First-principles data

We ran ωB97M-V//r²SCAN+rVV10 on the etch reaction ZrF4(s) + 3 HCl(g) → ZrFCl3(g) + 3 HF(g) of ZrF4 in its bulk form (C2/c) (remark: only r2SCAN+rVV10 has a lab check's verdict) and found that its ΔE_rxn per atom removed (overall reaction) is 3.28 eV.

When the reaction Al* + 3 F* + 3 Zn(C2H5)2(g) → Al vacancy + Al(C2H5)3(g) + 3 ZnF(C2H5)(g) at a top Al atom (originally bonded to 5 F) on surface site with coordination number 5 on α-AlF3(01-12) (in-plane supercell area: 1.92 nm2) is calculated with RPBE//r²SCAN+rVV10 (remark: r2SCAN+rVV10 missed its lab check on which materials etch), the ΔE_rxn per atom removed (overall reaction) is 5.38 eV.

When the reaction Al* + 3 F* + 2 HNMe2(g) → Al vacancy + AlF(NMe2)2(g) + 2 HF(g) at a top Al atom (originally bonded to 3 O and 3 F) on α-Al2O3(0001) slab with a fluorinated surface holding 15.3 F per nm² (in-plane supercell area: 1.37 nm2) is calculated with ωB97M-V//r²SCAN+rVV10 (remark: r2SCAN+rVV10 missed its lab check on which materials etch), the ΔE_rxn per atom removed (overall reaction) is 6.62 eV.

When the reaction Hf* + 4 F* + 2 HNMe2(g) → Hf vacancy + HfF2(NMe2)2(g) + 2 HF(g) at a top Hf atom (originally bonded to 5 F and 1 O) on amorphous HfO2 with 6.7 F per nm² (1.19 nm² cell) is calculated with HSE06-D3(BJ)//r²SCAN+rVV10 (remark: r2SCAN+rVV10 missed its lab check on which materials etch; one patch of a glass that a learned potential made; the surface is metastable, as it has a lower form), the ΔE_rxn per atom removed (overall reaction) is 6.12 eV.

We ran ωB97M-V//r²SCAN+rVV10 on the etch reaction ZrF4(s) + THF(g) → ZrF4(THF)(g) of bulk ZrF4 (C2/c) (remark: only r2SCAN+rVV10 has a lab check's verdict) and found that its ΔE_rxn per atom removed (overall reaction) is 1.58 eV.